According to r2SCAN, a Se_O center in m-hafnium(IV) oxide (O sublattice position coordinated by 4 Hf atoms, mean separation 2.20 Å, total spin magnetization 0 μB (charge state +4), 1 μB (charge state +3), metastable state of the +3 defect) (remark: it has rearranged away from the named sites; one charge is never the lowest (negative U); the host also self-traps holes; such energies were too low in their lab check) has a vertical optical ionization energy, hole to the valence band, initial charge state +4 of 3.64 eV.